Simulation summary

According to HISS, a (110) slab of Fe4Pt in I4/m, No. 87 (4.6 Å film) (remark: doubtful: it includes the strain energy of another functional's geometry) has a surface formation energy of 1.86 J/m^2.
According to rev-vdW-DF2, the (001) surface of pyrite-type GeN2 in Pa-3 (11.7 Å film) has a surface formation energy of 1.95 J/m^2.
At the PET-OMat-S (machine-learned potential) level, a (110) slab of Ta5Ru in P4/mmm, No. 123 (9.1 Å film) shows a surface formation energy of 2.38 J/m^2.
According to PET-OMat-S (machine-learned potential), a (101) slab of MgZr2Ir3 in P4/mmm, No. 123 (12.4 Å film) has a surface formation energy of 1.98 J/m^2.
According to optB88-vdW, a (110) slab of MgTi2Nb in P4/mmm, No. 123 (4.7 Å film) (remark: doubtful: it includes the strain energy of another functional's geometry) has a surface formation energy of 1.64 J/m^2.
According to rVV10, a (101) slab of Ni2TlSe2 in I4/mmm, No. 139 (7.3 Å film) (remark: doubtful: it includes the strain energy of another functional's geometry) has a surface formation energy of 0.58 J/m^2.
At the DFT (LDA) level, a (101) slab of Co2ZnAl3 in P4/mmm, No. 123 (5.5 Å film) (remark: doubtful: it includes the strain energy of another functional's geometry) shows a surface formation energy of 2.24 J/m^2.
At the rev-vdW-DF2 level, the (11-20) surface of Hf2ZrTiN4 in R-3m (7.9 Å film) (remark: doubtful: it includes the strain energy of another functional's geometry) shows a surface formation energy of 3.10 J/m^2.